amorphous oxide of In and Zn in the atomic ratio 5:1, O atom (bonded to 4 In at 2.19 to 2.34 Å), defect-free, melt-quenched sample 4
functional: HSE06 on r2SCAN geometries
remark: such values missed their lab check; a learned potential made the glass
quadrupole coupling C_Q of ¹⁷O: 2.17 MHz